alpha-Al<sub>2</sub>O<sub>3</sub> (space group #167), Ga atom occupying an Al lattice site complexed with a Ga atom occupying an Al lattice site, charge -1, spin 1/2, about C1 symmetry, nucleus: Al with 6 O at 1.80 to 1.99 Å, 3.72 Å from the atom with the most spin | r²SCAN on HSE06 geometries (remark: this charge is never the stable one; the isotropic part lacks core polarization) | ²⁷Al Fermi contact coupling A<sub>iso</sub> 14.7 MHz | axial part b of the aluminum-27 hyperfine interaction (A∥ = A<sub>iso</sub> + 2b) 0.54 MHz
w-AlN, Mg atom occupying an Al lattice site complexed with a Ge atom occupying an Al lattice site, charge -1, spin 1/2, about C1 symmetry, nucleus: Al with 4 N at 1.84 to 1.90 Å, 3.22 Å from the atom with the most spin | r²SCAN on HSE06 geometries (remark: this charge is never the stable one; the isotropic part lacks core polarization) | ²⁷Al Fermi contact coupling A<sub>iso</sub> 22.5 MHz | axial part b of the aluminum-27 hyperfine interaction (A∥ = A<sub>iso</sub> + 2b) 2.11 MHz